Simulation summary

Compound, Space group, Method, net magnetic moment μ [μB per atom]
CaSnSiO5, C2/c, r2SCAN+rVV10, 0.0
BiSbF₆, No. 6, r2SCAN+rVV10, 0.0